Within RPBE//rev-vdW-DF2, *CHCHCHCHCCH2C → *CHCCHCHCCH2C + *H over Ir(100) (remark: not checked against measurements) is found to have a ΔE of reaction with adsorbates at infinite separation of -0.70 eV.